| formula | space group | functional | remark | result |
|---|---|---|---|---|
| HgZn$_{2}$In$_{2}$Cl$_{6}$ | P$\bar{1}$, No. 2 | r²SCAN+rVV10 | - | zinc electric field gradient (V$_{zz}$) 5.21 ×10²¹ V/m²; Zn quadrupolar asymmetry parameter η$_{Q}$ 0.31; absolute value of the nuclear quadrupole coupling constant of zinc 15.4 MHz; position of the highest-frequency peak in the zinc NQR spectrum 4.53 MHz; indium electric field gradient (V$_{zz}$) 4.88 ×10²¹ V/m²; In quadrupolar asymmetry parameter η$_{Q}$ 0.85 |
| NiRh$_{4}$ | R$\bar{3}$m, No. 166 | DFT-r2SCAN | - | shortest Ni–Rh bond length 2.57 Å; first-neighbor distance r(Rh–Rh) 2.67 Å |
| Er2Fe12P7 | Pm | DFT-r2SCAN | metallic, and in good metals electrons carry most of the heat | B/G 1.55; speed of sound (longitudinal) 5.46 km/s; transverse elastic wave velocity v$_{t}$ 3.22 km/s; average acoustic velocity 3.56 km/s; T$_{Debye}$ 455 K; amorphous limit of the lattice thermal conductivity 1.2 W m⁻¹ K⁻¹ |
| C$_{8}$H$_{6}$N$_{2}$S$_{6}$ | P2$_{1}$/c, No. 14 | r²SCAN+rVV10 | - | energy above the hull (EAH) 220 meV per atom; cohesion energy 4.65 eV per atom; density 1.84 g/cm^3 |
| LiMn$_{2}$P$_{3}$O$_{10}$ | P2$_{1}$/m, No. 11 | r²SCAN+U | - | shortest P–O bond length 1.50 Å; shortest Li–O bond length 1.99 Å; shortest Mn–O bond length 2.13 Å |
| Y$_{8}$Ru$_{3}$Au$_{2}$ | Cmmm, No. 65 | DFT-r2SCAN | - | unscreened intraband plasma energy 2.93 eV; smallest principal Drude plasma energy ħω_p 2.74 eV; lowest plasmon energy 11.74 eV; absorptance averaged over the solar spectrum in the opaque limit 46 %; luminous transmittance of a 10 nm thick film 29 %; hyperbolic bandwidth 0.00 eV |
| C$_{2}$H$_{6}$KO$_{6}$P | P2$_{1}$/c, No. 14 | r²SCAN+rVV10 | - | number of electrons in occupied 3p states per P atom 1.3; barycentre of the filled part of the P 3p band referenced to the valence band edge E$_{v}$ -4.63 eV; number of electrons in occupied 2p states per O atom 4.9; barycentre of the filled part of the O 2p band referenced to the valence band edge E$_{v}$ -2.72 eV |
| Y2CuScTe5 | Cmc21 | r²SCAN+rVV10 shifted to the HSE06 gap | - | computed energy difference ΔE (absorption onset minus band gap) 0.51 eV; lowest photon energy with direct absorption coefficient α$_{dir}$ ≥ 10 μm⁻¹ 1.47 eV; linear absorption coefficient (direct transitions, 589 nm) 18 per μm; photovoltaic efficiency limit of a 0.5 μm film from direct optical transitions 11.8 % |